Calculated properties

r2SCAN meta-GGA predicts that monoclinic La8C8Cl5 [P21/c] has a C–C nearest-neighbor distance of 1.35 Å, a shortest La–C distance of 2.43 Å and a shortest La–Cl distance of 2.96 Å.

r²SCAN+rVV10 gives monoclinic La6Se5S [C2/m] an electric field gradient V_zz at S of 0.24 ×10²¹ V/m², a sulfur electric field gradient (EFG) asymmetry parameter of 0.16, a S NQCC (absolute value) of 0.395 MHz and a max. NQR freq. (S) of 0.198 MHz.

r2SCAN meta-GGA predicts that orthorhombic YPtGe2 [Immm] has an ω_p of 3.41 eV, a root mean square (RMS) electron velocity on the Fermi surface of 5.60 ×10⁵ m/s, an electrical resistivity times electron MFP of 25.7 ×10⁻¹⁶ Ω m², a smallest intraband plasma frequency of 2.42 eV, a max. plasma freq. of 4.15 eV and a resistivity–mean free path product along the best axis of 18.5 ×10⁻¹⁶ Ω m².

r2SCAN meta-GGA gives C15 NaAu2 an unscreened free-electron (Drude) plasma energy of 5.81 eV, a quasi-static Q_LSPR (−ε_1/ε_2) at 633 nm of 1.8, a total solar absorptance of an opaque surface of 32 %, a visible transmittance T_vis at a film thickness of 10 nm of 49 % and an avg. Im ε_inter for λ from 800 to 2500 nm of 25.

r2SCAN meta-GGA predicts that tetragonal Mg6Rh2Pt [P42/mnm] has an optical reflectivity R at 450 nm of 51 %, an optical reflectivity R at 550 nm of 53 %, an optical reflectivity R at 633 nm of 57 % and an optical reflectivity R at 650 nm of 58 %.

r²SCAN+U shifted to the HSE06 gap gives rhombohedral Mg2TaMoO6 [R3] a direct absorption onset at α = 1 μm⁻¹ of 3.15 eV, a computed energy difference ΔE (absorption onset minus band gap) of 0.05 eV, a direct absorption onset at α = 10 μm⁻¹ of 3.39 eV, a direct absorption coefficient at 589 nm of 0.00 per μm and an ideal solar cell efficiency for a 0.5 μm thick absorber with direct absorption only of 3.0 %.

r2SCAN meta-GGA gives tetragonal La2IrPd3Si4 [P-4m2] a N(E_F) with SOC of 0.51 per eV per atom.

r2SCAN meta-GGA predicts that orthorhombic CeCrS3 [Pnma] has a μ_0M_s of 0.060 T.

r2SCAN meta-GGA predicts that KBe4SbO7 [P63mc] has a Sb NQCC (absolute value) of 3.61 MHz and a max. NQR freq. (Sb) of 1.08 MHz.

r2SCAN meta-GGA predicts that Y2CuGa3 [P3m1] has an ε″ (interband, 3 eV) of 12 and an ε″ (interband, 5 eV) of 9.8.

r²SCAN+U gives monoclinic CaVSi2O6 [C2/c] an avg. Bader charge (Ca) of 1.63 e, an avg. Bader charge (V) of 1.56 e, an avg. Bader charge (Si) of 3.32 e and an avg. Bader charge (O) of -1.64 e.

r²SCAN+rVV10 shifted to the HSE06 gap predicts that monoclinic Rb2AgCl7 [C2/m] has a computed energy difference ΔE (absorption onset minus band gap) of 0.14 eV, a direct absorption onset at α = 10 μm⁻¹ of 1.97 eV, a direct absorption coefficient at 589 nm of 12 per μm and an ideal solar cell efficiency for a 0.5 μm thick absorber with direct absorption only of 25.3 %.

r2SCAN meta-GGA gives cubic MgPt2Al [Fm-3m] a lightness in the CIE L*a*b* color space of 78, a CIE a* of 11, a CIELAB b* of -2 and a C* of 11.

r2SCAN meta-GGA predicts that rhombohedral Sc4MgZnGa2 [R-3m] has a net spin moment of 0.00 μ_B/atom.

r2SCAN meta-GGA predicts that tetragonal Ca5AgAl2 [I4/mcm] has an absorption cross section per unit volume of a small sphere in water from 400 to 700 nm of 52 μm²/μm³ and an absorption cross section per unit volume of a small sphere in water from 700 to 1350 nm of 5.5 μm²/μm³.

r²SCAN shifted to the HSE06 gap gives tetragonal BaCa4Co2N4 [P4/ncc] a computed energy difference ΔE (absorption onset minus band gap) of 0.03 eV, a direct absorption onset at α = 10 μm⁻¹ of 2.36 eV, a direct absorption coefficient at 589 nm of 7.8 per μm and an ideal solar cell efficiency for a 0.5 μm thick absorber with direct absorption only of 27.1 %.

r²SCAN+rVV10 predicts that tetragonal BaScGe [P4/nmm] has an electric field gradient V_zz at Ba of 2.08 ×10²¹ V/m², a barium electric field gradient (EFG) asymmetry parameter of 0.00, a Ba NQCC (absolute value) of 11.9 MHz, a max. NQR freq. (Ba) of 5.93 MHz, an electric field gradient V_zz at Sc of 4.09 ×10²¹ V/m² and a scandium electric field gradient (EFG) asymmetry parameter of 0.00.

r2SCAN meta-GGA predicts that triclinic RuW2Se4 [P-1] has an n-type DOS effective mass of 1.9 mₑ, a N_C (300 K) of 6.7e+19 cm⁻³, a splitting between the lowest and second-lowest conduction bands of 0.34 eV, a hole mass of 0.93 mₑ, a valence-band density-of-states effective mass of 1.5 mₑ and a N_V (300 K) of 4.5e+19 cm⁻³.

r2SCAN meta-GGA predicts that orthorhombic Sc6Ni5Ru [Cmmm] has an average Bader volume of Sc of 10.7 Å3, an average Bader volume of Ni of 20.1 Å3 and an average Bader volume of Ru of 24.2 Å3.

r2SCAN meta-GGA gives orthorhombic LuFeH5 [Cmcm] a hydrogen 1s occupation number per atom of 1.2 and a normalized first moment of the occupied H 1s projected density of states about the VBM of -4.68 eV.

r2SCAN meta-GGA gives monoclinic FeNi6Pd2 [C2/m] a DOS at the Fermi level of 0.77 per eV per atom.

r2SCAN meta-GGA gives rhombohedral CaInF3 [R3m] a shortest Ca–F distance of 2.24 Å and a shortest In–F distance of 2.37 Å.

r²SCAN+rVV10 predicts that monoclinic ZnHSe [C2/m] has a zinc 3d occupation number per atom of 10, a normalized first moment of the occupied Zn 3d projected density of states about the VBM of -6.43 eV, a hydrogen 1s occupation number per atom of 1.0, a normalized first moment of the occupied H 1s projected density of states about the VBM of -5.03 eV, a selenium 4p occupation number per atom of 5.1 and a normalized first moment of the occupied Se 4p projected density of states about the VBM of -2.20 eV.

r²SCAN+U predicts that rhombohedral MgAl4VO8 [R3m] has a net spin moment of 0.00 μ_B/atom.